- VNbTaC<sub>2</sub> in R3m: MACE-MPA-0 (machine-learned potential) enthalpy of formation -0.53 eV atom⁻¹
- WTaN in R3m, 1 + 1 superlattice: LDA enthalpy of formation -0.69 eV atom⁻¹
- SnZnSbAs in P-4, 2 + 2 superlattice: r2SCAN ρ<sub>calc</sub> 5.574 g/cm3, mean nearest-neighbor separation 2.582 angstrom, length of lattice vector a 6.095 angstrom, cell length c 12.21 angstrom, mean separation ⟨d⟩ between antimony and its 4 closest neighbors 2.714 angstrom, mean separation ⟨d⟩ between arsenic and its 4 closest neighbors 2.579 angstrom
- HfSn3S8 in Cm: PBE+D3(BJ) (remark: doubtful: the gap is so narrow that the bands may be inverted) harmonic mean of the directional hole effective masses 0.761 m0
- Zr<sub>3</sub>HfC<sub>4</sub> in Cmmm: rSCAN (remark: doubtful: it includes the strain energy of another functional's geometry) enthalpy of formation -1.10 eV atom⁻¹
- ZrAsBr, 2D form: LDA (remark: doubtful: it includes the strain energy of another functional's geometry) enthalpy of formation -1.02 eV atom⁻¹
- ZrS2, sheet: LDA+SOC electron affinity χ 5.57 eV
- HfZrV2Si2Ge2 in Pmm2, 1 + 1 superlattice: LDA enthalpy of formation -0.36 eV atom⁻¹
- HfSnO<sub>4</sub> in Cmmm: mBJ harmonic mean of the directional hole effective masses 1.998 m0
- HgZnS<sub>2</sub> in Pmn2<sub>1</sub>: Stillinger-Weber (force field) cell volume per atom 22.4 Å³ per atom
- Ga2AlInN2As2 in P3m1, 3 + 3 superlattice: PET-OMat-S (machine-learned potential) enthalpy of formation -0.04 eV atom⁻¹
- Al2AsSb in R3m: revTPSS enthalpy of formation -0.23 eV atom⁻¹